r2SCAN+rVV10//rev-vdW-DF2 run on the reaction CoH(PF3)4* → CoH(PF3)3* + PF3* on Si-terminated CoSi2(111) precovered with 6.1 Co per nm², 1.49 nm² cell (remark: the same calculation in rev-vdW-DF2 missed its lab check on clean surfaces' barriers; may include the slab's own magnetism; an adsorbed state may be short-lived; the program warned about an electronic state; no saddle, as the path falls straight to the products; further bonds break past the saddle; the top lies below the separated reactants or products) finished: peak energy of the proposed reaction pathway with respect to the adsorbed reactant = -0.10 eV
DFT (PBEsol) run on non-polar orthorhombic (Pbcn) HfO2 with N on 3.12% of the anion sites and compensating vacancies on 1.56% of the O sites, clamped to the polar phase's (001) plane at -2% biaxial strain, in its own lowest orientation, Hf32O61N2 cell (remark: not checked against measurements) finished: shortest edge length of the pseudo-cubic unit cell = 4.919 Å, intermediate axis length of the pseudocubic unit cell = 5.120 Å, max(apc, bpc, cpc) = 5.717 Å
harmonic transition-state theory on rev-vdW-DF2 run on reaction Rh(EtCp)(cod)* → Rh(cod)* + (EtCp)* on Rh(211) precovered with 7.3 CO per nm², 1.78 nm² cell, cod: 1,5-cyclooctadiene (remark: this method missed its lab check on clean surfaces' barriers; may be too fast, as any rise to the separated fragments isn't counted) finished: 200 °C forward rate constant, log10(k/s⁻¹) = 6.0, 300 °C forward rate constant, log10(k/s⁻¹) = 7.2, 400 °C forward rate constant, log10(k/s⁻¹) = 8.1, log10 of the reactive sticking coefficient at 300 °C, neglecting site blocking by the layer = 0.0
rev-vdW-DF2 run on the reaction Si3H8* → SiH3SiH2* + SiH3* on Co/Si-terminated CoSi(100) precovered with 3.4 CH2CHCH2 per nm², 1.17 nm² cell (remark: the barrier may be far too high, as the path may not begin at the reactant's lowest pose; the layer rearranges into a higher form than its reference, and a lower one may exist; a lower path, on which other bonds change too, may exist) finished: Si–Si distance at the transition state (breaking bond) = 3.55 Å, abs(ν_imag) at the TS, rigid slab = 135 cm^-1, net charge on the adsorbate at the saddle point (Bader partitioning) = -0.02 e, ΔZPE‡ (forward) = -0.01 eV
r2SCAN meta-GGA run on amorphous InGaZnO4, O atom (bonded to 2 In and 1 Ga; 2.56 Å from the defect) at interstitial H (charge +1; as a hydroxyl; nearest metals Ga at 2.6 Å, In at 2.7 Å, In at 2.7 Å, Ga at 3.0 Å and Zn at 3.4 Å) (remark: not checked against measurements; a learned potential made the glass; includes a lasting rearrangement of the glass; without the cell's charged background, about 0.2 eV higher per unit of positive charge; with the core hole its sign may differ) finished: initial-state contribution to the O 1s binding energy shift from the average over O atoms in the defect-free film = -0.11 eV, initial-state oxygen 1s core-electron binding energy minus that of the same atom without the defect = 0.05 eV
r2SCAN molecular dynamics run on freely suspended single-layer graphene, one impact of a neutral 50 eV Ar atom, normal impact, aim point at in-plane distances of 1.10 and 1.11 Å from two outermost-layer C atoms, sample at 0 K, depths referenced to the topmost host atom, negative outward (remark: one trajectory, not a mean) finished: E_kin,slab(t = 30.8 fs) = 19.02 eV, E_kin,slab(t = 50.4 fs) = 15.91 eV, E_kin,slab(t = 131.9 fs) = 17.44 eV, E_kin,slab(t = 224 fs) = 18.97 eV, E_kin,slab(t = 310.5 fs) = 17.04 eV, E_kin,slab(t = 355.4 fs) = 15.55 eV
optB88-vdW//rev-vdW-DF2 run on formation of CH3O* and H* from CH3OH* on the Ir(211) slab with EtCp preadsorbed at a surface density of 1.6 nm⁻², supercell area of 1.82 nm² (remark: not checked against measurements) finished: ΔrE for separately adsorbed species = -0.80 eV
r2SCAN+rVV10 run on α-quartz SiO2(0001) slab with geminal silanols at 9.7 per nm², band of the symmetric C-H stretch of CH3 bonded to Si (3 modes per cell) at the reacting site after the step O-H* + SiMe3(NMe2) → O-SiMe3* + HNMe2, 1.4 nm² surface cell (remark: not checked against measurements; the product may have lower forms) finished: IIR per cell (E ⊥ surface) = 2.8 km/mol
ωB97X-D3(BJ) run on the gas-phase protolysis AlH(CH3)I + HI → AlHI2 + CH4 finished: length of the newly formed Al–I bond in the first product = 2.44 Å, Mayer's bond order for the new aluminum-iodine bond in the first-listed product = 1.25, Al Hirshfeld charge (first product) = 0.41 e, length of the newly formed H–C bond in the second product = 1.10 Å, Mayer bond order between the newly bonded H and C atoms in the second product = 1.00
DFT (PBEsol) run on α-BeO, migration of the nitrogen interstitial, path: the lowest for long-range travel, charge -1 (remark: not checked against measurements) finished: diffusion energy barrier = 1.61 eV, migration volume (positive if pressure raises the barrier) = 0.1 Å3, ∂Em/∂ε_biax in the (001) plane, tensile strain positive = -114 meV/%, minimum strain derivative of the migration barrier over orientations, uniaxial stress along [100] (tensile strain positive) = -102 meV/%, (∂Em/∂ε)_max over orientations, uniaxial stress along [100], tension positive = 78 meV/%
r2SCAN+rVV10 run on bare (001) surface of monoclinic HfO2, surface Hf atom (bonded to 5 O and H, and to C of the adsorbate; 0.8 Å below the adsorbate-free surface's top heavy atom) beside intact adsorbed ZnEt2, at a coverage of 0.95/nm² (remark: the surface is metastable, as it has a lower form) finished: shortest Hf-O bond distance = 1.95 Å, largest bonded Hf–O distance = 2.25 Å, internuclear distance of the hafnium-hydrogen bond = 2.26 Å, bond length between surface Hf and adsorbate C = 2.90 Å
r2SCAN meta-GGA run on amorphous In-Ga-Zn-O (In:Ga:Zn = 1:3:2), Ga atom (bonded to 4 O; 2.40 Å from the defect) at interstitial H (charge +1; as a hydroxyl; nearest metals Ga at 2.3 Å, Ga at 2.4 Å, Zn at 2.5 Å, Zn at 2.9 Å and Ga at 3.1 Å) (remark: not checked against measurements; a learned potential made the glass; includes a lasting rearrangement of the glass; without the cell's charged background, about 0.2 eV higher per unit of positive charge; with the core hole its sign may differ) finished: initial-state contribution to the Ga 1s binding energy shift from the average over Ga atoms in the defect-free film = 0.08 eV, initial-state gallium 1s core-electron binding energy minus that of the same atom without the defect = 0.10 eV